Computed values

| Formula | Space group | Method | Result |
|---|---|---|---|
| CuNiFe4O8 | C2/m | r2SCAN+U | average phonon frequency of the Cu atoms 212 cm-1; average phonon frequency of the Ni atoms 229 cm-1; average phonon frequency of the Fe atoms 255 cm-1; average phonon frequency of the O atoms 438 cm-1 |
| Au3F8 | P21/c, No. 14 | r2SCAN+rVV10 | average phonon frequency of the Au atoms 130 cm-1; average phonon frequency of the F atoms 317 cm-1 |
| CrCoO4 | Cmcm, No. 63 | r2SCAN+U | average phonon frequency of the Co atoms 198 cm-1; average phonon frequency of the Cr atoms 447 cm-1; average phonon frequency of the O atoms 450 cm-1 |
| IrMn2Ba3O9 | R-3m, No. 166 | r2SCAN+U | phonon band center 311 cm-1; Debye temp. (from avg. phonon frequency) 596 K; largest frequency gap in the phonon band structure 0 cm-1; ZPE 57.8 meV per atom; specific isochoric heat capacity c_v at T = 298 K 0.352 J g⁻¹ K⁻¹ |
| NiPbIO6 | P312, No. 149 | r²SCAN | phonon band center 359 cm-1; Debye temp. (from avg. phonon frequency) 689 K; largest frequency gap in the phonon band structure 34 cm-1; ZPE 66.8 meV per atom; specific isochoric heat capacity c_v at T = 298 K 0.347 J g⁻¹ K⁻¹ |
| MgIn2P2 | P63/mmc | r²SCAN | average phonon frequency of the Mg atoms 168 cm-1; average phonon frequency of the In atoms 113 cm-1; average phonon frequency of the P atoms 233 cm-1 |
| Ba3Sc2Bi4 | C2/m | r2SCAN+rVV10 | average phonon frequency of the Ba atoms 72 cm-1; average phonon frequency of the Sc atoms 184 cm-1; average phonon frequency of the Bi atoms 68 cm-1 |
| CH4N3Rb | Pnma, No. 62 | r2SCAN+rVV10 | average phonon frequency of the Rb atoms 79 cm-1; average phonon frequency of the C atoms 954 cm-1; average phonon frequency of the N atoms 583 cm-1; average phonon frequency of the H atoms 1720 cm-1 |
| YScO2Te | P21/m | r²SCAN | average phonon frequency of the Y atoms 178 cm-1; average phonon frequency of the Sc atoms 254 cm-1; average phonon frequency of the O atoms 425 cm-1; average phonon frequency of the Te atoms 99 cm-1 |
| monoclinic WY2O6 | - | r²SCAN | average phonon frequency of the Y atoms 189 cm-1; average phonon frequency of the W atoms 199 cm-1; average phonon frequency of the O atoms 453 cm-1 |
| ZnSiTeO6 | P-31c | r²SCAN | average phonon frequency of the Zn atoms 143 cm-1; average phonon frequency of the Si atoms 498 cm-1; average phonon frequency of the Te atoms 267 cm-1; average phonon frequency of the O atoms 524 cm-1 |
| AlCd2AgTe4 | I-42m, No. 121 | r2SCAN+rVV10 | average phonon frequency of the Ag atoms 76 cm-1; average phonon frequency of the Cd atoms 95 cm-1; average phonon frequency of the Al atoms 280 cm-1; average phonon frequency of the Te atoms 109 cm-1 |
| Suzuki-type CoLi6Cl8 | - | r2SCAN+U | average phonon frequency of the Li atoms 237 cm-1; average phonon frequency of the Co atoms 158 cm-1; average phonon frequency of the Cl atoms 159 cm-1 |
| perovskite ScPrO3 | - | r²SCAN | average phonon frequency of the Pr atoms 134 cm-1; average phonon frequency of the Sc atoms 301 cm-1; average phonon frequency of the O atoms 393 cm-1 |
| B1 LaP | - | r2SCAN+rVV10 | average phonon frequency of the La atoms 112 cm-1; average phonon frequency of the P atoms 216 cm-1 |
| perovskite-type Rh3YB | - | r²SCAN | average phonon frequency of the Y atoms 153 cm-1; average phonon frequency of the Rh atoms 153 cm-1; average phonon frequency of the B atoms 553 cm-1 |
| ErCd | Pm-3m | r²SCAN | average phonon frequency of the Er atoms 84 cm-1; average phonon frequency of the Cd atoms 85 cm-1 |
| AuYbSb | P63mc, No. 186 | r²SCAN | average phonon frequency of the Yb atoms 76 cm-1; average phonon frequency of the Au atoms 64 cm-1; average phonon frequency of the Sb atoms 117 cm-1 |
| CoK2Se2 | Ibam, No. 72 | r2SCAN+rVV10 | average phonon frequency of the K atoms 114 cm-1; average phonon frequency of the Co atoms 167 cm-1; average phonon frequency of the Se atoms 121 cm-1 |
| Mn2Ca3Ge3O12 | I41/a, No. 88 | r2SCAN+U | average phonon frequency of the Ca atoms 224 cm-1; average phonon frequency of the Mn atoms 280 cm-1; average phonon frequency of the Ge atoms 294 cm-1; average phonon frequency of the O atoms 452 cm-1 |
| Cd2B2O5 | P-1, No. 2 | r²SCAN | average phonon frequency of the Cd atoms 128 cm-1; average phonon frequency of the B atoms 888 cm-1; average phonon frequency of the O atoms 490 cm-1 |
| MgLaSi2 | I41/amd, No. 141 | r²SCAN | average phonon frequency of the La atoms 110 cm-1; average phonon frequency of the Mg atoms 219 cm-1; average phonon frequency of the Si atoms 260 cm-1 |
| Ag2GeSeS2 | Cmc21, No. 36 | r²SCAN | average phonon frequency of the Ag atoms 65 cm-1; average phonon frequency of the Ge atoms 193 cm-1; average phonon frequency of the Se atoms 142 cm-1; average phonon frequency of the S atoms 249 cm-1 |
| SmSI | R-3m | r2SCAN+rVV10 | average phonon frequency of the Sm atoms 107 cm-1; average phonon frequency of the S atoms 249 cm-1; average phonon frequency of the I atoms 74 cm-1 |